First-principles data

At the r2SCAN+SOC level, HfTiMoCu (space group P4mm) shows an average DOS within approximately ±0.4 eV of the Fermi level of 0.878 states/eV per atom.
At the HSE level, calcium replacing strontium (Ca$_\text{Sr}$) (site 2 of 2) in pseudowollastonite-type strontium metasilicate (substituted fraction x = 1/6) shows a calculated largest spacing between adjacent energy levels near the Fermi level of 6.418 eV and a calculated HOMO-LUMO energy gap ΔE$_{HL}$ of 6.418 eV.
According to HISS, FeInB$_{2}$O$_{6}$ (space group R$\bar{3}$, no. 148) (remark: not the ground state) has a calculated largest spacing between adjacent energy levels near the Fermi level of 4.597 eV, a calculated HOMO-LUMO energy gap ΔE$_{HL}$ of 4.597 eV and a highest spin moment of any atom of 4.313 μ_B.
According to GGA-PBEsol, a neutral gold vacancy (V$_\text{Au}$) in AuCa$_{2}$Sr$_{2}$ (space group C2/m, no. 12) (30 atoms per supercell, pure elements as reference) has a ΔE$_{f}$ of 1.86 eV.
At the DFT-LDA level, neutral hydrogen in an interstitial position (H$_\text{i}$) in CuPt$_{2}$Y (space group P4/mmm, no. 123) (supercell size: 32 atoms) shows an average DOS within approximately ±0.4 eV of the Fermi level of 0.209 states/eV per atom.
At the evGW0@r2SCAN level, bismuth replacing selenium (Bi$_\text{Se}$) in Al$_{2}$CuAsSe$_{2}$ (space group I$\bar{4}$m2, no. 119) (substituted fraction x = 1/10) shows a calculated HOMO-LUMO energy gap ΔE$_{HL}$ of 0.627 eV.
At the HSE level, the BiLaO$_{3}$(100) surface (space group Pnma, no. 62) (film 9.7 angstroms in thickness) shows an E$_{vac}$ − E$_{CBM}$ of 2.63 eV.
According to PET-OMAD-S+D3(BJ) (machine-learned potential), Ga$_{3}$In$_{5}$TeSe$_{7}$ (space group Pm, no. 6) has an enthalpy of formation of -0.41 eV atom⁻¹.
At the HSE06+D3(BJ) level, a neutral sulfur vacancy (V$_\text{S}$) (site 6 of 7) in W$_{3}$NbS$_{7}$Se (space group Cm, no. 8) (24 atoms per supercell, pure elements as reference) (remark: doubtful: it includes the strain energy of another functional's geometry) shows a ΔE$_{f}$ of 3.55 eV.
According to r²SCAN, Ga$_{2}$Ni$_{6}$N (space group Fm$\bar{3}$m, no. 225) has a ρ of 8.704 g/cm^3, an average nearest-neighbor distance of 2.014 Å, a cell length a of 7.280 Å and an average distance from Ga to its 12 nearest neighbors of 2.574 Å.
At the DFT-LDA level, AlY$_{2}$CaO (space group P4/mmm, no. 123) shows an incompressibility of 86 GPa.
At the PET-OMat-S (machine-learned potential) level, the Ni$_{5}$Mn(10$\bar{1}$0) surface (space group P$\bar{6}$2m, no. 189) (film 11.1 angstroms in thickness) shows a γ$_{surf}$ of 2.46 J/m².
At the MACE-MPA-0 (machine-learned potential) level, Hf$_{3}$In$_{4}$O$_{12}$ (space group P1, no. 1) shows an enthalpy of formation of -2.63 eV atom⁻¹.
According to PET-OMAD-S (machine-learned potential), a neutral N interstitial in Ti2NbAl9 (space group Immm) (36-atom cell, from the pure elements) has a ΔE$_{f}$ of -0.81 eV.
According to MACE-MPA-0 (machine-learned potential), VTiGe (space group P4/nmm, no. 129) has a volume per atom of 15.0 Å³ per atom.
According to r²SCAN, neutral antisite indium on the titanium sublattice (In$_\text{Ti}$) in In$_{3}$AgTi$_{4}$ (space group I4/mmm, no. 139) (supercell size: 32 atoms) has a mean outward NN displacement Δr around the defect of 0.032 Å and a maximum change in position of a host atom of 0.108 Å.
According to DFT-LDA, arsenic replacing silicon (As$_\text{Si}$) (9-fold site) in pentaniobium trisilicide (Nb$_{5}$Si$_{3}$) (space group Fmmm, no. 69) (substituted fraction x = 1/12) (remark: doubtful: it includes the strain energy of another functional's geometry) has a substitution energy E$_{sub}$ of 0.52 eV.
At the r2SCAN+D3(BJ) level, Ag$_{2}$SeS$_{3}$Ta$_{2}$O$_{14}$ (space group Pm, no. 6) (remark: doubtful) shows a hole effective mass m$_{h}$* harmonically averaged over directions of 4.152 m_e.
At the PET-MAD-S 1.6 (machine-learned potential) level, Ga$_{2}$Se$_{3}$S$_{2}$ (space group Cm, no. 8) shows an enthalpy of formation of -0.49 eV atom⁻¹.
According to r2SCAN+SOC, tungsten replacing tantalum (W$_\text{Ta}$) (next to 6 Al and 6 Ta) in AlTa$_{2}$ (space group I4$_{1}$/amd, no. 141) (substituted fraction x = 1/16) has an average DOS within approximately ±0.4 eV of the Fermi level of 0.492 states/eV per atom.
According to HSE, platinum replacing gold (Pt$_\text{Au}$) (14-fold site) in Au$_{8}$Ni$_{4}$Ca (space group C2/m, no. 12) (substituted fraction x = 1/16) has an average DOS within approximately ±0.4 eV of the Fermi level of 0.427 states/eV per atom.
At the GGA-PBEsol level, the Cs$_{2}$GeI$_{4}$(100) surface (space group I4/mmm, no. 139) (film 11.6 angstroms in thickness) shows an E$_{vac}$ − E$_{CBM}$ of 3.62 eV.
According to GGA-PBEsol, BeCs$_{4}$As$_{2}$ (space group R$\bar{3}$m, no. 166) (remark: doubtful) has a mean high-frequency relative permittivity of 5.252 and an isotropically averaged refractive index n(λ → ∞) of 2.292.
According to r2SCAN+SOC, Na substituting for Ca in CaCu2Zn3 (space group P6/mmm) (1 in 6) has an average DOS within approximately ±0.4 eV of the Fermi level of 0.414 states/eV per atom.
At the BEEF-vdW level, Ga$_{4}$Ru$_{2}$CoFe (space group I4mm, no. 107) shows an average DOS within approximately ±0.4 eV of the Fermi level of 0.723 states/eV per atom, a spin polarisation near the Fermi level of -31.14 % and a highest spin moment of any atom of 1.998 μ_B.
At the GGA-PBEsol level, the (11-20) surface of PtNiAgAl3 (space group P3m1) (8.6 Å film) shows a work function Φ of 4.39 eV.
According to WC, neutral antisite ruthenium on the platinum sublattice (Ru$_\text{Pt}$) in PtRu$_{2}$W (space group P4/mmm, no. 123) (32 atoms per supercell, pure elements as reference) (remark: doubtful: it includes the strain energy of another functional's geometry) has a ΔE$_{f}$ of 0.54 eV.
At the MACE-MPA-0 (machine-learned potential) level, a neutral O vacancy (site 2 of 3) in KTaO3 (space group Cmmm) (40-atom cell, from the pure elements) shows a ΔE$_{f}$ of 5.44 eV.
According to r²SCAN, the Al$_{4}$CuPt(100) surface (space group C2/m, no. 12) (film 6.7 angstroms in thickness) has a γ$_{surf}$ of 1.38 J/m².
According to SCAN+rVV10, InAlS2Se (space group Cmc21) has an average electron effective mass of 0.30 m_e.
At the HSE level, Al$_{4}$PtCu$_{7}$Ru$_{2}$ (space group Amm2, no. 38) shows an average DOS within approximately ±0.4 eV of the Fermi level of 0.440 states/eV per atom.
At the r²SCAN level, MnFe2Ni3 (space group C2/m) shows a shortest interatomic distance of 2.484 Å.